DFT results

When AgAlB4 (P6/mmm) is calculated with PBEsol (remark: doubtful: the cell is unstable against strain in DFT), the elastic stiffness constant C11 is 487.1 GPa, the elastic stiffness constant C12 is 108.2 GPa, the elastic stiffness constant C13 is 54.14 GPa, the elastic stiffness constant C33 is 285.1 GPa and the elastic stiffness constant C44 is -80.12 GPa. When RuPt2AuAl2 (P-4m2) is calculated with PET-MAD-S 1.6 (machine-learned potential), the elastic stiffness constant C11 is 154.9 GPa, the elastic stiffness constant C12 is 154.9 GPa, the elastic stiffness constant C13 is 147.1 GPa, the elastic stiffness constant C33 is 188.1 GPa and the elastic stiffness constant C44 is 40.54 GPa. When ZnAgSb (P4/nmm) is calculated with PET-OMat-S (machine-learned potential), the elastic stiffness constant C11 is 78.85 GPa, the elastic stiffness constant C12 is 33.46 GPa, the elastic stiffness constant C13 is 62.73 GPa, the elastic stiffness constant C33 is 85.27 GPa and the elastic stiffness constant C44 is -2.15 GPa. When LaIrSb (I41md) is calculated with MACE-MPA-0 (machine-learned potential), the elastic stiffness constant C11 is 95.87 GPa, the elastic stiffness constant C12 is 50.23 GPa, the elastic stiffness constant C13 is 81.05 GPa, the elastic stiffness constant C33 is 150.3 GPa and the elastic stiffness constant C44 is -5.67 GPa.